formula & space group & system & functional & remark & result \\
\hline
RuSi (ruthenium silicide) & Pm-3m, No. 221 & Os dissolved, chemical-potential range limited by precipitation of the pure elements or by vacancies forming spontaneously, without other compounds as competing phases & r2SCAN & this method missed its lab check; this route is in doubt & activation energy for Ru-vacancy-mediated diffusion at equilibrium under Ru-rich conditions, referenced to the most stable site 5.69 eV; Q (V_Ru mechanism, equilibrium, Si-rich, from the most stable site) 5.42 eV \\
RuTi intermetallic & Pm-3m, No. 221 & Ir dissolved, chemical-potential range limited by precipitation of the pure elements or by vacancies forming spontaneously, without other compounds as competing phases & RPBE on r2SCAN geometries & the same calculation in r2SCAN missed its lab check; this route is in doubt & activation energy for Ru-vacancy-mediated diffusion at equilibrium under Ru-rich conditions, referenced to the most stable site 6.72 eV; Q (V_Ti mechanism, equilibrium, Ru-rich, from the most stable site) 5.45 eV; Q (V_Ru mechanism, equilibrium, Ti-rich, from the most stable site) 5.24 eV; activation energy for Ti-vacancy-mediated diffusion at equilibrium under Ti-rich conditions, referenced to the most stable site 9.89 eV \\
RuAl & Pm-3m & dissolved Be, rich limits set by the pure elements or spontaneous vacancies, ignoring other compounds & optB86b-vdW on r2SCAN geometries & the same calculation in r2SCAN missed its lab check; this route is in doubt & activation energy for Ru-vacancy-mediated diffusion at equilibrium under Ru-rich conditions, referenced to the most stable site 4.47 eV; Q (V_Al mechanism, equilibrium, Ru-rich, from the most stable site) 5.29 eV; Q (V_Ru mechanism, equilibrium, Al-rich, from the most stable site) 2.47 eV; activation energy for Al-vacancy-mediated diffusion at equilibrium under Al-rich conditions, referenced to the most stable site 8.31 eV \\
Ru$_{2}$Al$_{3}$ intermetallic & I4/mmm, No. 139 & Ca dissolved, chemical-potential range limited by precipitation of the pure elements or by vacancies forming spontaneously, without other compounds as competing phases & PBEsol on r2SCAN geometries & the same calculation in r2SCAN missed its lab check & activation energy for Ru-vacancy-mediated diffusion at equilibrium under Ru-rich conditions, referenced to the most stable site 6.37 eV; Q (V_Ru mechanism, equilibrium, Al-rich, from the most stable site) 3.10 eV \\